Simulation summary

Calculations on an anti-PbCl2-type rubidium telluride(0 1 0) slab (5.5 Å thick film) with PBEsol yield a surface energy of 0.2 J/m2.